ClF3/hydroxylated m-HfO2(001), bridging OH density 7.6 nm⁻², non-dissociative adsorption, θ = 0.95 nm⁻² by r2SCAN+rVV10 (remark: partly dissociated, with a bond stretched by over 18%; at best metastable, as a reacted form is lower in r2SCAN+rVV10) -> shortest bond from adsorbate F to surface Hf 2.13 Å, shortest bond from adsorbate Cl to surface O 1.99 Å, largest change in chlorine-fluorine bond length on adsorption 0.414 Å
α-AlF3(01-12) at its fivefold-coordinated site, reaction Al* + 3 F* + 2 CH3COOH(g) → Al vacancy + AlF(CH3COO)2(g) + 2 HF(g) at a top Al atom (originally bonded to 5 F), 1.92 nm² surface cell by r2SCAN+rVV10 (remark: this method missed its lab check on which materials etch) -> overall reaction energy per atom removed 5.25 eV
gas-phase ligand metathesis Ta(N(CH3)2)5 + SiH2Cl2 ⟶ Ta(N(CH3)2)4Cl + SiH2ClN(CH3)2 by ωB97X-D3(BJ) -> internuclear separation of the reacting Ta–N bond in the first reactant 2.02 Å, Ta–N Mayer bond order in the first reactant (reacting bond) 1.10, Hirshfeld atomic charge on tantalum in reactant 1 0.73 e, second reactant's reacting Si–Cl bond length 2.04 Å, Mayer's bond order for the reacting silicon-chlorine bond in the second-listed reactant 1.18, silicon partial charge in reactant 2 (Hirshfeld scheme) 0.35 e
amorphous In-Ga-Zn oxide (In:Ga:Zn = 3:1:1), Ga atom (bonded to 4 O; 3.94 Å from the defect) at interstitial H (charge +1; as a hydroxyl; nearest metals In at 2.6 Å, In at 2.6 Å, In at 2.6 Å, Ga at 2.7 Å and In at 2.8 Å) by r2SCAN meta-GGA (remark: such values missed their lab check; a learned potential made the glass; includes a lasting rearrangement of the glass) -> ⁷¹Ga NMR quadrupolar coupling parameter C_Q -14.4 MHz, asymmetry parameter of the nuclear quadrupole interaction 0.80
one adsorbed Mn atom on an Ir(110) substrate by transition-state theory on PBEsol (remark: the same calculation in r2SCAN+rVV10 missed its lab check on barriers) -> hopping rate per path in the easiest direction at 25 °C 2700 s⁻¹, hopping rate per path in the easiest direction at 100 °C 170000 s⁻¹, hopping rate per path in the easiest direction at 250 °C 2e+07 s⁻¹, hopping rate per path in the easiest direction at 400 °C 2.8e+08 s⁻¹
[Sr(H3SiO4)(OH)(H2O)6](aq), distorted dodecahedral, singlet, ligand bound by 1 OH, protonated at O ×2 and coordinated O; ligand, in any protonation state: silicate by B3LYP-D4/C-PCM with no outer waters -> oxygen–hydrogen bond length for the most positive hydrogen 0.970 Å, zero-point vibrational energy 521.8 kJ/mol, number of atoms directly bonded to the strontium atom 8
Bi at the coincidence interface of Mo(110) with Ru(0001), one solute atom per 1.05 nm², matched at 15:16 surface cells, rotated by 24.7°, Ru strained by 3% and 0.9% by r2SCAN meta-GGA (remark: this method missed its lab check; an idealized interface, with no sites tried inside the Ru) -> Rice-Wang change in work of separation per solute atom, solute on the Ru fracture surface (negative if embrittling) -3.28 eV, change in work of separation per unit area (solute on the Ru fracture surface) -0.50 J/m2
amorphous In-Ga-Zn oxide (In:Ga:Zn = 3:1:2), In atom (neighbours O at 2.10, 2.20, 2.23, 2.24 and 2.25 Å; H at 1.96 Å; nearest metal Zn at 3.08 Å; 1.96 Å from the defect) at an O vacancy with one H 4.4 Å away (charge -1; as H on metal; the missing O was bonded to 3 In; the metals nearest to the vacant site are In at 1.5 Å, In at 2.2 Å, Ga at 2.5 Å, In at 2.7 Å and In at 3.5 Å) by r2SCAN meta-GGA (remark: not checked against measurements; a learned potential made the glass; it may ionize in a larger cell; metals trap two of the electrons, and in HSE06 such forms are almost never as stable as charge +1; includes a lasting rearrangement of the glass; without the cell's charged background, about 0.2 eV higher per unit of positive charge; with the core hole its sign may differ) -> In 1s binding energy shift in the initial-state approximation, relative to the In mean in the pristine film 0.10 eV, change in the atom's initial-state In 1s binding energy on introducing the defect 0.37 eV